amorphous InGaZnO4, In atom (bonded to 5 O; 3.44 Å from the defect) at an O vacancy holding one H (charge +1; as H on metal; the missing O was bonded to 1 In, 1 Ga and 1 Zn; nearest metals Ga at 2.0 Å, Zn at 2.0 Å, In at 2.5 Å, Zn at 3.2 Å and In at 3.4 Å) by HSE06 on r2SCAN geometries (remark: such values missed their lab check, which had only other elements; a learned potential made the glass) → C_Q (e²qQ/h) of ¹¹⁵In 233 MHz